Simulation summary

Calculations on an I_Te center in MgLi2GeTe4 in I-4 (on 1 of 16 sublattice sites) with AM05 (remark: doubtful: it includes the strain energy of another functional's geometry) yield a substitution energy of -0.1 eV.

With r2SCAN meta-GGA, we obtain for a Zr_Sr center (site 3 of 3) in Ru2CaSr3O9 in P2_1/c (on 1 of 12 sublattice sites) (remark: not the ground state) a substitution energy of -1.5 eV.

With DFT (PBEsol), we obtain for a Re_Co center in hcp Co in P6_3/mmc (on 1 of 36 sublattice sites) a substitution energy of 0.3 eV.

With HSE06 hybrid DFT, we obtain for a vanadium-for-Zn substitution (site 1 of 3) in Zn3HgCd3Te7 in R3m (on 1 of 9 sublattice sites) (remark: doubtful: it includes the strain energy of another functional's geometry) a substitution energy of 0.0 eV.

Calculations on Ni substituting for In in In2S3 in R-3c (1 in 12) with SevenNet-0 (machine-learned potential) yield a substitution energy of 1.6 eV.

With GAM, we obtain for a Te_Se center in HgCu2GeS3Se in Cm (on 1 of 4 sublattice sites) (remark: doubtful: it includes the strain energy of another functional's geometry) a substitution energy of 0.5 eV.

With r2SCAN meta-GGA, we obtain for a Sc_Ti center in GaCo2Ti in Fm-3m (on 1 of 8 sublattice sites) a substitution energy of 0.6 eV.

With mBEEF, we obtain for a Sn_In center in InCd2LiTe4 in I-42m (on 1 of 4 sublattice sites) (remark: doubtful: it includes the strain energy of another functional's geometry) a substitution energy of 1.2 eV.

With HSE06 hybrid DFT, we obtain for Sb substituting for S (site 1 of 2) in YCuS2 in P212121 (1 in 16) (remark: doubtful: it includes the strain energy of another functional's geometry) a substitution energy of 3.6 eV.

Calculations on an As_S center in HgAg2GeSTe3 in Cm (on 1 of 4 sublattice sites) with HSE06 hybrid DFT yield a substitution energy of 1.3 eV.

With HSE06 hybrid DFT, we obtain for a W_Hf center in NbHf2Al4C6 in R-3m (on 1 of 8 sublattice sites) (remark: doubtful) a substitution energy of 2.9 eV.

With r2SCAN meta-GGA, we obtain for Cd substituting for Li (site 1 of 2) in Li2ZnGeSe4 in Pc (1 in 8) a substitution energy of 2.2 eV.

Calculations on Ca substituting for Mo in MoAs2 in C2/m (1 in 12) with r2SCAN+SOC (remark: doubtful: it includes the strain energy of another functional's geometry) yield a substitution energy of 0.4 eV.

With DFT (PBEsol), we obtain for a Li_Fe center in FeNaH3 in P6_3/mmc (on 1 of 6 sublattice sites) a substitution energy of -1.4 eV.

Calculations on Ta substituting for Ti in Ti2MoGe6 in C222 (1 in 8) with r2SCAN meta-GGA yield a substitution energy of 0.7 eV.

With r2SCAN meta-GGA, we obtain for a Sc_Y center in In3AuNi2Y3 in P31m (on 1 of 9 sublattice sites) a substitution energy of 0.3 eV.

Calculations on a Zn_Ga center (site 6 of 8) in ordered GaP0.875As0.125 in P3m1 (on 1 of 24 sublattice sites) with DFT-LDA yield a substitution energy of 0.7 eV.

Calculations on an As_Sb center in ordered AlP0.5Sb0.5 in I-42d (on 1 of 16 sublattice sites) with r2SCAN meta-GGA yield a substitution energy of -0.7 eV.

Calculations on a Ni_Co center in Co3CrTa2 in R-3m (on 1 of 12 sublattice sites) with HSE06 hybrid DFT yield a substitution energy of -0.3 eV.

Calculations on a Ga_Zn center in ilmenite-type ZnSiO3 (on 1 of 8 sublattice sites) with r2SCAN meta-GGA yield a substitution energy of 2.1 eV.

With r2SCAN+SOC, we obtain for a Tl_In center (site 1 of 2) in In2Cu2Ni2TiHf in P-4m2 (on 1 of 8 sublattice sites) (remark: doubtful: it includes the strain energy of another functional's geometry) a substitution energy of 0.9 eV.

Calculations on an I_Br center in YbOBr in P4/nmm (on 1 of 8 sublattice sites) with optB86b-vdW (remark: doubtful: it includes the strain energy of another functional's geometry) yield a substitution energy of 0.5 eV.

Calculations on a Cd_Ga center in AlGa2 in P4/mmm (on 1 of 36 sublattice sites) with MACE-MPA-0 (machine-learned potential) yield a substitution energy of 0.2 eV.

With r2SCAN meta-GGA, we obtain for a Cu_Ni center in Ni3Mg2As in R-3m (on 1 of 12 sublattice sites) a substitution energy of 0.5 eV.

Calculations on In substituting for Ag (4-fold site) in Sr2Ag3ZnAl4 in C222 (1 in 9) with DFT (PBEsol) yield a substitution energy of -0.1 eV.

Calculations on a Zn_In center in In3Au2PtSc3 in P31m (on 1 of 9 sublattice sites) with DFT (PBEsol) yield a substitution energy of 0.4 eV.

Calculations on S substituting for Se in Y8BiTe4Se3 in R-3m (1 in 6) with MACE-MPA-0 (machine-learned potential) yield a substitution energy of -0.4 eV.

With HSE06 hybrid DFT, we obtain for an I_Te center (site 2 of 2) in Nb2Te in C2/m (on 1 of 12 sublattice sites) a substitution energy of 1.3 eV.

Calculations on a Pd_Cr center in cubic Laves phase Cr2Nb (on 1 of 16 sublattice sites) with OFR2 (remark: doubtful: it includes the strain energy of another functional's geometry) yield a substitution energy of 0.3 eV.

Calculations on Ge substituting for Si in MgCu2SiS4 in Pmn21 (1 in 4) with HSE06 hybrid DFT (remark: doubtful: it includes the strain energy of another functional's geometry) yield a substitution energy of 1.0 eV.

Calculations on a Si_P center in Au2Ba4AsP in P2/m (on 1 of 4 sublattice sites) with r2SCAN+D3(BJ) yield a substitution energy of 2.8 eV.

Calculations on a Se_S center (site 1 of 2) in IrKS2 in R3m (on 1 of 14 sublattice sites) with DFT (PBEsol) yield a substitution energy of 0.4 eV.